Computed values

Crystal  Space group  System  Theory  Remark  Formation energy E_f [eV]
Sr3VN3  Cmcm  neutral V vacancy, 28-atom cell, from the pure elements  r²SCAN+rVV10  -  7.29
HfZr2Cu  P4/mmm, #123  neutral zirconium-on-copper antisite defect, pure-element reservoirs, 32-atom supercell  HSE06  doubtful: it includes the strain energy of another functional's geometry  2.38
monoclinic V6C5  C2/m, #12  neutral vacant carbon site (site 1 of 3), carbon-rich, 33 atoms/cell  MACE-MPA-0 (machine-learned potential)  -  1.14
ScInGa2N4  C2/m, #12  neutral vacant gallium site, pure-element reservoirs, 32-atom supercell  PET-OMat-S (machine-learned potential)  -  4.43
AgSnBi  R-3m, #166  neutral interstitial silver, pure-element reservoirs, 24-atom supercell  PBEsol  -  0.02
Ta4NbMo3  Pmmm, #47  neutral vacant niobium site, pure-element reservoirs, 32-atom supercell  LDA  doubtful: it includes the strain energy of another functional's geometry  3.70
Ba4BiSe2  I4_1/amd, #141  neutral interstitial bismuth, pure-element reservoirs, 28-atom supercell  HSE06  doubtful: it includes the strain energy of another functional's geometry  -1.70
Ta3NbW2Ru2  Pmm2, #25  neutral ruthenium-on-tungsten antisite defect, pure-element reservoirs, 32-atom supercell  PET-MAD-S 1.6 (machine-learned potential)  -  -0.51
Zn4STe3  R3m, #160  neutral vacant sulfur site, pure-element reservoirs, 32-atom supercell  r2SCAN  -  3.36
Mg5Ni  P-62m, #189  neutral magnesium-on-nickel antisite defect, nickel-rich, 36 atoms/cell  r2SCAN  -  -0.05
WPt6In  P4/mmm, #123  neutral vacant platinum site (next to 4 In and 8 Pt), pure-element reservoirs, 32-atom supercell  PBEsol  -  0.82
HfTiVSe6  -  neutral vacant selenium site (next to 2 Ti and 1 V) in a sheet, pure-element reservoirs, 27-atom supercell  PBEsol  -  1.84